Ac2HAsO2 (space group Imm2) by mBJ => calculated E_g^dir − E_g (mBJ) 0.13 eV
AgBiS2 (space group Fd-3m) by mBJ => calculated E_g^dir − E_g (mBJ) 0.74 eV